crystal & space group & system & method & average outward relaxation of the first-neighbor shell around the defect [Å] & maximum host-atom displacement [Å] \\
\hline
In₅Al₂P₄Sb₃ & Cm & neutral Sb antisite on the In site (SbIn) (site 1 of 5), 42-atom cell & r2SCAN & 0.162 & 0.416 \\